Computed values

When ScHfRhCo (space group F-43m) is calculated with MACE-MPA-0 (machine-learned potential), the bulk modulus K is 147 GPa. We ran PET-MAD-S 1.6 (machine-learned potential) on Hf2Ti2P5 (space group C2/m) and found that its transverse sound velocity vt of the polycrystalline aggregate is 3.624 km/s and its θD from the mean sound velocity is 454.9 K. We ran HSEsol on the (0 0 1) surface plane of orthorhombic CaTiO3 (space group Pnma) (slab thickness = 8.0 Å) and found that its valence band maximum below the vacuum level is 7.2 eV. When Zn2GeSiAs4 (space group P1) is calculated with DFT (r2SCAN), the lattice constant a is 6.868 angstrom, the b-axis lattice constant is 6.878 angstrom, the unit cell dimension c is 7.960 angstrom, the crystal density is 4.976 g cm⁻³, the average nearest-neighbour interatomic distance is 2.377 angstrom and the average distance d_avg from Ge to the 4 nearest atoms is 2.467 angstrom. We ran OFR2 on neutral interstitial zirconium in HfZrTaS6 (space group P312) (27-atom simulation cell) and found that its DOS within ~0.4 eV of EF is 0.418 states/eV per atom. When a substitutional palladium impurity at the germanium site in GeSe2 (space group I-42d) (1/16 substitution) is calculated with r2SCAN+rVV10 (remark: doubtful: it includes the strain energy of another functional's geometry), the energy of substitution is 2.1 eV. We ran DFT-PBEsol on the (1 1 1) surface plane of Cu3Au-type PuPd3 (slab thickness = 4.7 Å) and found that its average nearest-neighbour interatomic distance is 2.769 angstrom, its distance between the top and bottom atomic planes of the slab is 2.531 angstrom and its shortest interatomic distance d_min is 2.744 angstrom. When a neutral selenium antisite on the tin site in a sheet of PdSnSe4 (36-atom simulation cell) is calculated with rev-vdW-DF2, the calculated largest gap near EF is 0.649 eV and the calculated HOMO-LUMO gap is 0.649 eV.